DFT results

Formula, Case, Method, Remark, Result
monoclinic HfO2(-111) hydroxylated to 2.3 bridged and 2.3 terminal OH groups/nm², "surface O atom (bonded to H and Hf, and to Ga of the adsorbate; donating an H bond to O; level with the adsorbate-free surface's top heavy atom) beside intact adsorbed GaCl3, adsorption density 0.76 nm⁻²", r2SCAN ΔSCF on r2SCAN+rVV10 geometries, "its lab check passed, but had no case like this", "O 1s BE (vs. E_vac of the adsorbate-free surface, one-point calibration to experiment) 537.10 eV; EB(O 1s) − EB(substrate O 1s) 1.90 eV; initial-state contribution to the substrate-referenced oxygen 1s binding-energy shift 0.90 eV; O 1s XPS shift due to final-state effects, measured from the substrate's own peak 1.00 eV"
α-cristobalite SiO2(101) with 4.9 single silanols per nm², "surface O atom (bonded to H and Si, and to V of the adsorbate; level with the adsorbate-free surface's top heavy atom) beside the adsorbed product of the step O-VCl3* + H2O + H2O → O-VCl2(OH)* + HCl + H2O (earlier: VCl4 binds at O-H and loses Cl as HCl), coverage 0.61 per nm²", HSE06 ΔSCF on r2SCAN+rVV10 geometries, "its lab check passed, but had no case like this; the product may have lower forms", "O 1s BE (vs. E_vac of the adsorbate-free surface, one-point calibration to experiment) 539.41 eV; EB(O 1s) − EB(substrate O 1s) 1.46 eV"